Computed values

| Formula | Space group | System | Theory | Atomic volume [A^3/atom] |
|---|---|---|---|---|
| triclinic arsenic sulfoiodide | P-1 | - | rVV10 | 30 |
| In7GaSe4S4 | P3m1 | - | HSE06+D3 | 28 |
| tetragonal V₃Se | I-42m | ε_[001] = +3%, uniaxial | DFT (r2SCAN) | 14 |
| trigonal AlSiSb | P3m1 | (11-20) plane strained biaxially by +1.5% | MACE-MPA-0 (machine-learned potential) | 27 |